Simulation summary

At the transition-state theory on optB88-vdW//r2SCAN+rVV10 level, the reaction O-H* + Mo(C6H6)2 → O-Mo(C6H6)(C6H6·H)* at a full inhibitor layer of (dimethylamino)trimethylsilane (bound by SiMe3(NMe2) + H* → SiC3H9* + C2H7N; 2.8 per nm²), less one molecule per cell, on amorphous SiO2 with 4.1 OH per nm² (1.45 nm² cell, gas at 10 Pa) (remark: not checked against measurements; one patch of a glass that a learned potential made; the slab has a lower form; with estimated vibrations) shows an activation energy of the reaction from the adsorbed state, from the local Arrhenius slope at 250 °C of 1.98 eV, a log10(k/s⁻¹) from the adsorbed state at 250 °C of -7.0 and a log10 of the back-reaction rate constant in s⁻¹ at 250 °C of 1.0. At the r2SCAN with a full core hole level, an O atom (neighbours Ga at 1.82 Å (which has 4 O), Zn at 1.96 Å (5 O), Zn at 1.98 Å (4 O)) in amorphous InGaZnO4 (quenched structure 8 without defects, reorganized into a lower-energy form, spectrum broadened by 1 eV, energy scale aligned using the measured ZnO peak) (remark: such values missed their lab check; a learned potential made the glass) shows an oxygen K-edge XAS onset (0.25 Mb cross-section threshold) of 531.74 eV, an intensity-weighted mean energy of the O K-edge absorption (528–548 eV) of 538.43 eV, an O K-edge NEXAFS peak position (1st of 4) of 533.5 eV, an O K-edge photoabsorption peak location (no. 2 of 4) of 535.4 eV, an O K-edge absorption peak energy (3rd of 4 peaks) of 538.4 eV and an O K-edge XANES peak energy (peak 4 of 4) of 542.3 eV.